Computed values

formula	space group	system	functional	result
TiSi<sub>2</sub>O<sub>6</sub>(11-1) surface	C2/c, no. 15	O termination above Si, from the bulk band edges	r2SCAN	ionization potential 8.73 eV
Ho<sub>0.5</sub>Ta<sub>0.5</sub>B<sub>2</sub>	P6/mmm, no. 191	randomly mixed alloy	r2SCAN	formation energy -0.77 eV per atom